Computed values

surface step MoO2Br2* + SiH3* → MoO2Br* + SiH3Br* on the silicon-terminated (110) face of Mo3Si by rev-vdW-DF2 (remark: this method puts whole depositions too far uphill) → surface reaction energy ΔE, each adsorbate in its own cell 0.12 eV
splitting of surface-bound PO into adsorbed oxygen and phosphorus atoms on Ni/Si-terminated NiSi(111) by RPBE//rev-vdW-DF2 (remark: not checked against measurements) → surface reaction energy ΔE, each adsorbate in its own cell -0.69 eV
CHOH(a) → COH(a) + H(a) step on the C49-TiSi2(021) slab terminated by Si (bulk cell with a < c < b) by r2SCAN+rVV10//rev-vdW-DF2 (remark: the same calculation in rev-vdW-DF2 missed its lab check) → Ea from the adsorbed reactant 0.93 eV
amorphous indium gallium zinc oxide with an atomic ratio of In:Ga:Zn = 1:3:6, O atom (bonded to 2 Ga and 2 Zn at 1.85 to 2.16 Å), undefected host, quenched structure no. 3 by LAK on r2SCAN geometries (remark: such values missed their lab check; a learned potential made the glass) → ¹⁷O quadrupolar coupling constant C_Q 3.63 MHz
gaseous GaH3(py)⁻, doublet, anion of: trihydrido(pyridine)gallium by ωB97X-D3(BJ) → energy of zero-point vibrations 2.913 eV
O atom loss from gaseous TeO2(OH) to form TeO(OH) by r2SCAN-D4//ωB97X-D3(BJ) (remark: not checked against measurements) → BDE(0 K) 2.69 eV
amorphous InGaZnO4 of low density (5.24 g/cm³), O atom (bonded to 1 In and 2 Ga; 3.80 Å from the defect) at an O vacancy holding one H (charge -1; as H on metal; the missing O was bonded to 2 Ga and 2 Zn; nearest metals Ga at 1.8 Å, Zn at 2.5 Å, Ga at 2.9 Å, In at 3.3 Å and Zn at 3.5 Å) by DFT (r2SCAN) (remark: not checked against measurements; a learned potential made the glass; it may ionize in a larger cell; metals trap two of the electrons, and in HSE06 such forms are almost never as stable as charge +1; includes a lasting rearrangement of the glass; without the cell's charged background, about 0.2 eV higher per unit of positive charge; with the core hole its sign may differ) → initial-state O 1s binding energy relative to the average for oxygen in the defect-free film -0.02 eV, defect-induced initial-state shift in the O 1s binding energy of the same atom -0.20 eV
the reaction AlH(CH3)2* → AlH(CH3)* + CH3* on Al-terminated θ-CuAl2(001) precovered with 6.8 CH3 per nm², 1.46 nm² cell by RPBE//rev-vdW-DF2 (remark: the surface itself rearranges; the layer rearranges into a higher form than its reference, and a lower one may exist; the saddle has no imaginary mode on a rigid slab) → activation barrier for the back reaction starting from separately adsorbed products 0.36 eV
gaseous GeH3(OtBu)⁺, doublet, cation of: (tert-butoxy)germane by ωB97X-D3(BJ) → energy of zero-point vibrations 4.041 eV
(110) surface of molybdenum with a 2×1 superstructure of oxygen in threefold hollows at half-monolayer coverage, surface Mo atom (bonded to H, O and 10 Mo; 1.2 Å below the adsorbate-free surface's top heavy atom) beside reacted MeSH (split into CH3S (on Mo) and H (on Mo)), surface coverage 0.89 nm⁻² by r2SCAN on r2SCAN+rVV10 geometries (remark: other products may be lower) → Mo Bader charge (ground state) 0.47 e, final-state Bader charge of Mo, including the core-hole charge 0.02 e
the gas-phase dissociative ionization e⁻ + Ge(NHMe)4 → Ge(NHMe)3 + NHMe⁺ (rearranged) + 2 e⁻ by PBE0-D3(BJ)//ωB97X-D3(BJ) (remark: not checked against measurements) → 0 K thermochemical threshold energy 9.33 eV
oxygen vacancy near the a-HfO2/a-InGaZnO4 interface, 2.0 Å into the amorphous InGaZnO4 from interface 2, total charge +2, reaction: H in the O vacancy + H on a nearby anion → the vacancy + H2 by r2SCAN + transition-state theory with a kT/h prefactor (remark: one path at one site in one model; an end point may not be fully relaxed; a higher saddle may be missing; the path dips below its start; not checked against measurements) → log10(k_forward [s⁻¹]), ZPE included, at 125 °C -3.5, log10(k_forward [s⁻¹]), ZPE included, at 400 °C 3.5
reaction Ir(acac)(CO)2* → Ir(CH3C(O)CC(CH3)O)(CO)2* + H* on Ir(111), acac: acetylacetonate by RPBE//rev-vdW-DF2 (remark: this method puts whole depositions too far uphill) → surface reaction energy ΔE, each adsorbate in its own cell 0.31 eV
loss of one I atom from adsorbed Hf(NH)I2 to the Hf/N-terminated HfN(100) surface, leaving Hf(NH)I* and I* by RPBE//rev-vdW-DF2 (remark: the program warned about an electronic state) → Ea from the adsorbed reactant 0.31 eV
AlCl3 on Pt(111) bearing a (2×2) quarter layer of O at fcc sites, coverage 0.94 × 10¹⁴ cm⁻², molecular state by r2SCAN+rVV10 (remark: not checked against measurements) → energy of adsorption from half an isolated Al2Cl6 molecule -1.38 eV
inward diffusion of O at the Al/Ir-terminated IrAl(110) surface, 2.0 O atoms/nm², from its most stable site up to 2.15 Å deep to that 2.15 to 4.3 Å deep by r2SCAN+rVV10 + harmonic transition-state theory on rescaled rev-vdW-DF2 geometries and vibrations (remark: not checked against measurements; a whole plane shifted sideways, so it may depend on the slab's size) → decadic logarithm of the 200 °C rate coefficient in s⁻¹ 3.7, decadic logarithm of the 300 °C rate coefficient in s⁻¹ 5.3, decadic logarithm of the 400 °C rate coefficient in s⁻¹ 6.5
neutral Al atom interacting with a neutral Ga atom in vacuum, lowest potential curve found, separated-atom asymptote set to zero by scalar-relativistic ωB97M-V (remark: not checked against measurements) → pair interaction energy at an interatomic distance of 0.5 Å 796.1 eV, pair interaction energy at an interatomic distance of 0.6 Å 469.0 eV, pair interaction energy at an interatomic distance of 0.7 Å 276.6 eV, pair interaction energy at an interatomic distance of 0.8 Å 163.1 eV, pair interaction energy at an interatomic distance of 0.9 Å 99.54 eV, pair interaction energy at an interatomic distance of 1 Å 63.57 eV
bare Si(100) p(2×2) surface with tilted dimers, C atom (bonded to 2 H, O and C; C-O 1.44 Å, C-C 1.51 Å; one of 3 alike) of intact adsorbed Si(OEt)4, surface coverage 0.85 nm⁻² by HSE06 ΔSCF on r2SCAN+rVV10 geometries (remark: not checked against measurements; at best metastable, as a reacted form is lower) → core-level C 1s binding-energy shift (relative to C bonded to 2 H, O and C in gaseous Si(OEt)4) 0.13 eV
Al3Lu in Pm-3m, Al self-interstitial by RPBE (remark: not checked against measurements) → effective energy of formation of the defect at 300 °C, stoichiometric crystal 1.63 eV
the reaction AlF* → Al* + F* on Al-terminated Al3Ta(110) by RPBE//rev-vdW-DF2 (remark: this method puts whole depositions too far uphill) → surface reaction energy ΔE, each adsorbate in its own cell -0.07 eV
B2H6 on Si0.5Ge0.5(100)-(2×1):H, one H on every dimer atom, coverage 0.82 × 10¹⁴ cm⁻², molecular state by r2SCAN+rVV10 (remark: one random arrangement of the alloy) → minimum nonbonded H(ads)···Ge(surf) distance 3.24 Å, maximum change in B–H bond length upon adsorption 0.004 Å
monoclinic (P21/c) Hf0.5Zr0.5O2 with Te on 12.5% of the cation sites, stress-free, one quasi-random Hf14Zr14Te4O64 cell by DFT (LDA) (remark: not checked against measurements) → shortest edge length of the pseudo-cubic unit cell 5.113 Å, intermediate axis length of the pseudocubic unit cell 5.159 Å, max(apc, bpc, cpc) 5.304 Å
neutral Br atom interacting with a neutral Sr atom in vacuum, lowest state found, φ defined by V(r) = (Z_1Z_2e²/4πε_0r)φ(r) by scalar-relativistic r2SCAN (remark: not checked against measurements) → interatomic screening function at 1.3 Å separation 0.00398, interatomic screening function at 1.4 Å separation 0.00299, interatomic screening function at 1.5 Å separation 0.00221, interatomic screening function at 1.6 Å separation 0.00157, interatomic screening function at 1.8 Å separation 0.000664, interatomic screening function at 2 Å separation 9.87e-05
hydroxylated α-cristobalite SiO2(101) (single silanols, 4.9 OH/nm²), C atom (in C4H8O; bonded to 3 H and C) of reacted butanal (turned into C4H9O2 (with OH from the slab, on Si)), surface coverage 0.61 nm⁻² by r2SCAN+rVV10 (remark: other products may be lower) → d(C–H) 1.09 Å, d(C–C) 1.52 Å, Δz above the uppermost heavy atom of the adsorbate-free surface 2.4 Å